DFT results

ScICl4 (C2/m) by r²SCAN+rVV10 -> E_form -1.70 eV per atom
tetragonal copper cadmium germanium selenide by r²SCAN+rVV10 -> E_form -0.40 eV per atom
Hg7Zr (Fm-3m, no. 225) by r²SCAN -> E_form 0.00 eV per atom
AuInS2 (R-3m, no. 166) by r²SCAN+rVV10 -> E_form -0.51 eV per atom
Hf2MoTc (Fm-3m, no. 225) by r²SCAN -> E_form -0.20 eV per atom
KPdP (P4/mmm) by r²SCAN -> E_form -0.51 eV per atom
CaPdAlSi (Cmcm) by GGA-PBEsol -> E_form -0.73 eV per atom
BaGeTl3 (I4mm, no. 107) by GGA-PBEsol -> E_form -0.23 eV per atom
NaZrSe2 (R-3m) by r²SCAN -> E_form -1.54 eV per atom
GeLiSbTe (Pmn21, no. 31) by HSE -> E_form -0.35 eV per atom
CuInPt2 (P4/mmm, no. 123) by r²SCAN -> E_form -0.43 eV per atom
Sc3WC4 (I4/mmm) by r²SCAN -> E_form -0.49 eV per atom
Sr2Pd (R-3m) by r²SCAN -> E_form -0.42 eV per atom
Cu2HfMnS4 (Pm, no. 6) by r²SCAN+rVV10 -> E_form -1.03 eV per atom
Li3NO3W (Pmn21, no. 31) by r²SCAN -> E_form -1.99 eV per atom
Ni6SnTe2 (I4mm) by r²SCAN -> E_form -0.14 eV per atom